DFT results

An O atom (bonded to 2 In and 1 Zn; to 2 In, 1 Ga and 1 Zn without the defect; 2.95 Å from the defect) at an O vacancy holding one H (charge -1; as H on metal; the missing O was bonded to 2 In, 1 Ga and 1 Zn; nearest metals In at 1.3 Å, In at 2.1 Å, Ga at 2.3 Å, Zn at 2.7 Å and Ga at 3.4 Å) in a-InGaZnO4 (cooling rate 3 K/ps) was studied in LAK on r2SCAN geometries (remark: such values missed their lab check; a learned potential made the glass; metals trap two of the electrons, and in HSE06 such forms are almost never as stable as charge +1), where its quadrupole coupling C_Q of ¹⁷O equals -2.63 MHz.